{"formula": "AlCaSi", "sg": "No. 109", "xc": "SevenNet-0 (machine-learned potential)", "remark": "without LO-TO splitting", "highest zone-center phonon frequency [cm-1]": 318}
{"formula": "ZrTiO4", "sg": "P-421m", "case": "(100) surface, 11.8 Å film", "xc": "GGA-PBEsol", "mean distance to the nearest neighbour [Å]": 1.912, "distance between the film's outermost nuclei [Å]": 11.49, "shortest distance between two atoms [Å]": 1.814}